According to HSE06 on r2SCAN geometries, an In atom (bonded to 6 O; 3.99 Å from the defect) at interstitial H (charge -1; as a hydroxyl; nearest metals Zn at 2.5 Å, Zn at 2.5 Å, In at 2.6 Å, In at 2.9 Å and In at 3.1 Å) in amorphous indium-zinc oxide (1:1 In:Zn) (remark: such values missed their lab check, which had only other elements; a learned potential made the glass; it may ionize in a larger cell; metals trap two of the electrons, and in HSE06 such forms are almost never as stable as charge +1; includes a lasting rearrangement of the glass) has a quadrupole coupling C_Q of ¹¹⁵In of 221 MHz. According to r²SCAN, an In atom (bonded to 6 O; 3.38 Å from the defect) at an O vacancy holding one H (charge +1; as H on metal; the missing O was bonded to 2 In and 2 Zn; nearest metals In at 1.8 Å, In at 2.1 Å, Zn at 2.4 Å, Zn at 2.7 Å and Zn at 2.9 Å) in amorphous In-Ga-Zn oxide (In:Ga:Zn = 5:1:6) (remark: such values missed their lab check, which had only other elements; a learned potential made the glass; includes a lasting rearrangement of the glass; the sign means little, as η is near 1) has a quadrupole coupling C_Q of ¹¹⁵In of -111 MHz and a field-gradient asymmetry η of 0.90. According to r²SCAN, an In atom (bonded to 4 O; to 5 O without the defect; 2.21 Å from the defect) at an O vacancy (charge +2; the missing O was bonded to 1 In, 1 Ga and 1 Zn; nearest metals Ga at 2.1 Å, Zn at 2.1 Å, In at 2.2 Å, Ga at 3.1 Å and Ga at 3.3 Å) in a-InGaZnO (In:Ga:Zn = 3:2:1) (remark: such values missed their lab check, which had only other elements; a learned potential made the glass; the sign means little, as η is near 1) has a quadrupole coupling C_Q of ¹¹⁵In of 181 MHz and a field-gradient asymmetry η of 1. At the LAK on r2SCAN geometries level, an In atom (bonded to 4 O; to 5 O without the defect; 2.64 Å from the defect) at an O vacancy holding one H (charge +1; as H on metal; the missing O was bonded to 1 In, 1 Ga and 1 Zn; nearest metals Ga at 1.8 Å, Zn at 2.3 Å, In at 2.6 Å, Ga at 3.2 Å and Zn at 3.3 Å) in a-InGaZnO (In:Ga:Zn = 1:2:1) (remark: such values missed their lab check, which had only other elements; a learned potential made the glass) shows a quadrupole coupling C_Q of ¹¹⁵In of -248 MHz. According to r2SCAN with semicore states, an In atom (bonded to 5 O at 2.01 to 2.34 Å) in amorphous indium-gallium oxide (3:1 In:Ga) (undefected host, quenched structure no. 5) (remark: such values missed their lab check, which had only other elements; a learned potential made the glass) has a quadrupole coupling C_Q of ¹¹⁵In of -368 MHz. At the LAK on r2SCAN geometries level, an In atom (with a share of the trapped electrons; neighbours O at 2.12, 2.14 and 2.16 Å; nearest metal Zn at 2.54 Å; 2.86 Å from the defect) at interstitial H (charge -1; as a hydroxyl; nearest metals Zn at 2.3 Å, In at 2.6 Å, Ga at 2.8 Å, In at 2.9 Å and Zn at 3.0 Å) in a-InGaZnO (In:Ga:Zn = 5:1:3) (remark: such values missed their lab check, which had only other elements; a learned potential made the glass; it may ionize in a larger cell; metals trap two of the electrons, and in HSE06 such forms are almost never as stable as charge +1) shows a quadrupole coupling C_Q of ¹¹⁵In of 319 MHz and a field-gradient asymmetry η of 0.76. At the LAK on r2SCAN geometries level, an In atom (bonded to 5 O; 3.49 Å from the defect) at an O vacancy holding one H (charge -1; as H on metal; the missing O was bonded to 2 In and 1 Ga; nearest metals Ga at 1.6 Å, In at 1.9 Å, In at 2.4 Å, In at 3.1 Å and Ga at 3.1 Å) in amorphous indium-gallium oxide (2:1 In:Ga) (remark: such values missed their lab check, which had only other elements; a learned potential made the glass; metals trap two of the electrons, and in HSE06 such forms are almost never as stable as charge +1) shows a quadrupole coupling C_Q of ¹¹⁵In of 218 MHz. According to HSE06 on r2SCAN geometries, an In atom (bonded to 6 O; 3.51 Å from the defect) at an O vacancy (charge +2; the missing O was bonded to 4 In; nearest metals In at 2.1 Å, In at 2.3 Å, In at 2.6 Å, In at 2.7 Å and In at 3.3 Å) in amorphous In2O3 (remark: such values missed their lab check, which had only other elements; a learned potential made the glass) has a quadrupole coupling C_Q of ¹¹⁵In of 151 MHz. According to HSE06 on r2SCAN geometries, an In atom (bonded to 5 O and 1 H; to 5 O without the defect; 1.90 Å from the defect) at an O vacancy holding one H (charge -1; as H on metal; the missing O was bonded to 1 In, 1 Ga and 1 Zn; nearest metals Ga at 1.5 Å, In at 1.8 Å, Zn at 2.3 Å, In at 3.4 Å and Ga at 3.6 Å) in a-InGaZnO (In:Ga:Zn = 1:4:1) (remark: such values missed their lab check, which had only other elements; a learned potential made the glass; metals trap two of the electrons, and in HSE06 such forms are almost never as stable as charge +1) has a quadrupole coupling C_Q of ¹¹⁵In of -118 MHz. According to r²SCAN, an In atom (bonded to 5 O and 1 H; to 6 O without the defect; 2.32 Å from the defect) at an O vacancy holding one H (charge +1; as H on metal; the missing O was bonded to 2 In and 1 Ga; nearest metals Ga at 2.0 Å, In at 2.3 Å, In at 2.7 Å, Zn at 3.7 Å and Ga at 3.8 Å) in a-InGaZnO (In:Ga:Zn = 10:1:1) (remark: such values missed their lab check, which had only other elements; a learned potential made the glass) has a quadrupole coupling C_Q of ¹¹⁵In of 339 MHz and a field-gradient asymmetry η of 0.21. According to LAK on r2SCAN geometries, an In atom (bonded to 5 O; 3.37 Å from the defect) at an O vacancy with one H 4.1 Å away (charge -1; as H on metal; the missing O was bonded to 3 In and 1 Ga; the metals nearest to the vacant site are In at 1.6 Å, In at 1.7 Å, In at 2.5 Å, In at 3.3 Å and In at 3.4 Å) in a-InGaZnO (In:Ga:Zn = 4:1:1) (remark: such values missed their lab check, which had only other elements; a learned potential made the glass; it may ionize in a larger cell; metals trap two of the electrons, and in HSE06 such forms are almost never as stable as charge +1) has a quadrupole coupling C_Q of ¹¹⁵In of 173 MHz. At the LAK on r2SCAN geometries level, an In atom (bonded to 5 O; 2.59 Å from the defect) at interstitial H (charge +1; as a hydroxyl; nearest metals Zn at 2.3 Å, In at 2.6 Å, In at 2.7 Å, In at 2.7 Å and In at 2.8 Å) in amorphous indium-zinc oxide (2:1 In:Zn) (remark: such values missed their lab check, which had only other elements; a learned potential made the glass; the structure isn't a minimum in HSE06) shows a quadrupole coupling C_Q of ¹¹⁵In of 129 MHz. At the r²SCAN level, an In atom (bonded to 6 O; 3.94 Å from the defect) at interstitial H (charge -1; as H on metal; nearest metals Zn at 1.8 Å, Ga at 1.8 Å, Zn at 2.2 Å, Zn at 2.5 Å and Zn at 2.7 Å) in amorphous In-Ga-Zn oxide (In:Ga:Zn = 1:1:4) (remark: such values missed their lab check, which had only other elements; a learned potential made the glass; usually not the lowest form at this charge) shows a quadrupole coupling C_Q of ¹¹⁵In of -174 MHz and a field-gradient asymmetry η of 0.43. According to HSE06 on r2SCAN geometries, an In atom (bonded to 6 O; 3.90 Å from the defect) at an O vacancy holding one H (charge +1; as H on metal; the missing O was bonded to 2 In and 1 Ga; nearest metals Ga at 1.7 Å, In at 2.2 Å, In at 2.3 Å, In at 3.6 Å and In at 3.7 Å) in amorphous indium-gallium oxide (1:1 In:Ga) (remark: such values missed their lab check, which had only other elements; a learned potential made the glass) has a quadrupole coupling C_Q of ¹¹⁵In of -210 MHz. At the LAK on r2SCAN geometries level, an In atom (neighbours O at 2.10, 2.11, 2.15, 2.29 and 2.42 Å; H at 1.90 Å; nearest metal In at 3.15 Å; 1.9 Å from the defect) at an O vacancy holding two H (charge 0; as two H on metals; the missing O was bonded to 2 In and 2 Zn; nearest metals In at 2.2 Å, In at 2.2 Å, Zn at 2.4 Å, Zn at 3.1 Å and Zn at 3.1 Å) in a-InGaZnO (In:Ga:Zn = 2:1:3) (remark: such values missed their lab check, which had only other elements; a learned potential made the glass; the sign means little, as η is near 1) shows a quadrupole coupling C_Q of ¹¹⁵In of -139 MHz and a field-gradient asymmetry η of 0.96. According to LAK on r2SCAN geometries, an In atom (bonded to 6 O at 2.09 to 2.36 Å) in amorphous indium-gallium oxide (1:2 In:Ga) (undefected host, quenched structure no. 8) (remark: such values missed their lab check, which had only other elements; a learned potential made the glass) has a quadrupole coupling C_Q of ¹¹⁵In of -177 MHz. At the LAK on r2SCAN geometries level, an In atom (bonded to 5 O; to 6 O without the defect; 2.71 Å from the defect) at an O vacancy (charge +2; the missing O was bonded to 2 In, 1 Ga and 1 Zn; nearest metals Ga at 2.1 Å, Zn at 2.4 Å, In at 2.4 Å, In at 2.7 Å and Ga at 3.0 Å) in amorphous In-Ga-Zn oxide (In:Ga:Zn = 2:1:2) (remark: such values missed their lab check, which had only other elements; a learned potential made the glass; includes a lasting rearrangement of the glass) shows a quadrupole coupling C_Q of ¹¹⁵In of -210 MHz. At the LAK on r2SCAN geometries level, an In atom (bonded to 5 O; 2.55 Å from the defect) at interstitial H (charge -1; as H on metal; nearest metals Zn at 1.6 Å, In at 2.3 Å, In at 2.6 Å, Zn at 3.7 Å and Ga at 3.7 Å) in a-InGaZnO (In:Ga:Zn = 3:1:1) (remark: such values missed their lab check, which had only other elements; a learned potential made the glass; usually not the lowest form at this charge; includes a lasting rearrangement of the glass) shows a quadrupole coupling C_Q of ¹¹⁵In of -272 MHz. At the LAK on r2SCAN geometries level, an In atom (bonded to 6 O at 2.16 to 2.32 Å) in amorphous indium-zinc oxide (5:1 In:Zn) (undefected host, quenched structure no. 7) (remark: such values missed their lab check, which had only other elements; a learned potential made the glass) shows a quadrupole coupling C_Q of ¹¹⁵In of -131 MHz. At the r2SCAN with semicore states level, an In atom (bonded to 6 O at 2.15 to 2.28 Å) in amorphous indium-zinc oxide (1:2 In:Zn) (undefected host, quenched structure no. 5) (remark: such values missed their lab check, which had only other elements; a learned potential made the glass) shows a quadrupole coupling C_Q of ¹¹⁵In of -52 MHz. At the LAK on r2SCAN geometries level, an In atom (bonded to 6 O; 2.69 Å from the defect) at interstitial H (charge -1; as a hydroxyl; nearest metals Ga at 2.3 Å, Zn at 2.6 Å, In at 2.7 Å, Ga at 2.8 Å and In at 2.8 Å) in a-InGaZnO (In:Ga:Zn = 3:1:2) (remark: such values missed their lab check, which had only other elements; a learned potential made the glass; it may ionize in a larger cell; metals trap two of the electrons, and in HSE06 such forms are almost never as stable as charge +1) shows a quadrupole coupling C_Q of ¹¹⁵In of -210 MHz. At the LAK on r2SCAN geometries level, an In atom (bonded to 5 O at 2.07 to 2.24 Å) in a-InGaZnO (In:Ga:Zn = 2:3:1) (undefected host, quenched structure no. 4) (remark: such values missed their lab check, which had only other elements; a learned potential made the glass) shows a quadrupole coupling C_Q of ¹¹⁵In of 322 MHz. According to r²SCAN, an In atom (bonded to 5 O; 3.78 Å from the defect) at an O vacancy holding one H (charge -1; as H on metal; the missing O was bonded to 1 In and 2 Ga; nearest metals Ga at 1.7 Å, Ga at 1.8 Å, In at 2.4 Å, Zn at 2.8 Å and Zn at 3.2 Å) in amorphous form of InGaZnO₄ (remark: such values missed their lab check, which had only other elements; a learned potential made the glass; metals trap two of the electrons, and in HSE06 such forms are almost never as stable as charge +1) has a quadrupole coupling C_Q of ¹¹⁵In of 220 MHz and a field-gradient asymmetry η of 0.83. According to r2SCAN with semicore states, an In atom (bonded to 5 O at 2.03 to 2.47 Å) in a-InGaZnO (In:Ga:Zn = 1:3:2) (undefected host, quenched structure no. 6) (remark: such values missed their lab check, which had only other elements; a learned potential made the glass) has a quadrupole coupling C_Q of ¹¹⁵In of -408 MHz.